compound  system  method  remark  result
three-coordinated Si defect (2 × N, 1 × O neighbors) near the interface of Si(001) with Si4O5N2  1.9 Å into the amorphous Si4O5N2 from interface 1, total charge 0, reaction: Si-H → bare Si + H on a nearby anion  HISS  one path at one site in one model; not checked against measurements  forward barrier 3.71 eV; reverse barrier 0.76 eV; reaction energy (final less initial state) 2.96 eV
SiO2 film on the Si(001) substrate in model 2  Si atom (bonded to 1 O at 1.66 Å and 3 Si at 2.34 to 2.46 Å; 2.9 Å from the defect's centre; 2.0 Å into the Si from the interface) at interstitial H (charge 0; spin moment 1 μB; 0.1 Å into the Si from the interface) in a stack  r2SCAN ΔSCF on HSE06 geometries  atoms' shifts narrowly missed their lab check; one small model of the interface; the mean of any spin-split line; the frozen core made Si's shifts 12% too large in test molecules  core-level Si 2p binding-energy shift (relative to the mean line inside the Si without the defect) 1.26 eV
monoclinic (P21/c) Hf0.5Zr0.5O2 with Nb on 6.25% of the cation sites and N on 3.12% of the anion sites  stress-free, one quasi-random Hf15Zr15Nb2O62N2 cell  r2SCAN+rVV10  -  monoclinic angle 99.3 degrees; volume per cation site 34.58 Å³
amorphous In-Ga-Zn oxide (In:Ga:Zn = 1:4:1)  O atom (bonded to 1 In and 3 Ga; 2.82 Å from the defect) at interstitial H (charge -1; as H on metal; nearest metals Ga at 1.6 Å, Ga at 2.2 Å, Ga at 3.2 Å, Ga at 3.3 Å and In at 3.4 Å)  HSE06 on r2SCAN geometries  such values missed their lab check; a learned potential made the glass; usually not the lowest form at this charge; includes a lasting rearrangement of the glass  quadrupole coupling C_Q of ¹⁷O 3.90 MHz
aqueous conversion of [WO3(C6H4O2)(H2O)]²⁻ (distorted octahedral, singlet, ligand bound by 2 phenolic O) to [WO3(C6H4O2)]²⁻ (trigonal bipyramidal, singlet, ligand bound by 2 phenolic O)  balanced by liquid water; ligand, in any protonation state: catecholate  LC-ωPBE-D3(BJ)/SMD//B3LYP-D4 with no outer waters  not checked against measurements  standard Gibbs energy change at 25 °C -11.9 kJ/mol
In substituting for one Rh atom 0.7 Å beneath the stepped Rh(211) surface  -  BEEF-vdW on rescaled rev-vdW-DF2 geometries  the same calculation in rev-vdW-DF2 missed its lab check on pure metals  substitution energy (In taken from gaseous InH3 minus 3/2 H2, Rh returned to solid Rh) -3.60 eV; segregation energy (from the like site 4.5 Å deep, negative if this site is favored) -1.43 eV
single F atom adsorbed on Ti(0001)  -  DFT-PBEsol  the program warned about an electronic state  distance to the nearest Ti atom (at its lowest site) 2.07 Å; height above the clean surface's outermost atom (at its lowest site) 1.25 Å; magnitude of its Hirshfeld spin moment (at its lowest site) 0.01 μB; energy in the hcp hollow less that in the fcc hollow 0.230 eV
gas-phase dissociative electron attachment e⁻ + BH(NMe2)2 → B(NMe2)2 + H⁻  -  r2SCAN-D4//ωB97X-D3(BJ)  not checked against measurements  thermochemical threshold energy at 0 K 3.59 eV
surface reaction HCOOH_ads → CHOH_ads + O_ads on Mo(110) with 5.3 × 10¹⁴ cm⁻² of preadsorbed Br  lateral cell area: 1.12 nm²  harmonic transition-state theory on r2SCAN+rVV10//rev-vdW-DF2  the same calculation in rev-vdW-DF2 missed its lab check on clean surfaces' barriers; the layer rearranges into a higher form than its reference, and a lower one may exist; the barrier may be too high, as the path starts above the reactants' lowest state  log10 of the forward rate constant in s⁻¹ (200 °C) 8.8; log10 of the forward rate constant in s⁻¹ (300 °C) 9.6; log10 of the forward rate constant in s⁻¹ (400 °C) 10.1
gaseous SeO2Cl2⁺  doublet, cation of: dichlorodioxoselenium  ωB97X-D3(BJ)  -  highest Hirshfeld spin population on one O atom 0.88; Hirshfeld spin population on each Cl atom 0.00
HF(ads) on Al3Ti(110) with Al termination  -  detailed balance with unit sticking on RPBE//rev-vdW-DF2  the same calculation in rev-vdW-DF2 missed its lab check on binding energies  log10 of the desorption rate constant in s⁻¹ (200 °C) 12.1; log10 of the desorption rate constant in s⁻¹ (300 °C) 12.3; log10 of the desorption rate constant in s⁻¹ (400 °C) 12.3
gaseous RuCpMe(CO)2  name: dicarbonyl(cyclopentadienyl)(methyl)ruthenium  binary-encounter-Bethe (BEB) theory on Hartree-Fock orbitals with an ωB97M-V threshold  not checked against measurements; Hartree-Fock's electronic state may differ from DFT's  total electron-impact ionization cross section at 70 eV 23.0 Å²; total electron-impact ionization cross section at 100 eV 22.9 Å²; total electron-impact ionization cross section at 200 eV 18.8 Å²; total electron-impact ionization cross section at 500 eV 11.3 Å²; total electron-impact ionization cross section at 1000 eV 6.95 Å²